[r2SCAN+rVV10] triclinic C5H10N2O8Zn (P-1, #2): ΔE(VB1–VB2) = 0.04 eV
[r2SCAN meta-GGA] trigonal Sc2O2Se (P-3m1, #164): ΔE(VB1–VB2) = 0.00 eV
[r2SCAN meta-GGA] orthorhombic silver titanium tin sulfide (Ag2TiSnS4) (Pmn21, #31): ΔE(VB1–VB2) = 0.00 eV
[r2SCAN meta-GGA] tetragonal Sm2O2Te (I4/mmm, #139): ΔE(VB1–VB2) = 1.10 eV